AlRbSi (P4/nmm)
functional: r2SCAN
shear modulus: 15 GPa
Young's modulus: 36 GPa

HfCs12SiTe2F16 (P-3m1)
functional: r2SCAN+rVV10
shear modulus: 13 GPa
Young's modulus: 33 GPa

CsHf2Te3Se (P21/m)
functional: r2SCAN+rVV10
shear modulus: 15 GPa
Young's modulus: 39 GPa

Ag3Ba4Si20 (R3c)
functional: r2SCAN
shear modulus: 40 GPa
Young's modulus: 102 GPa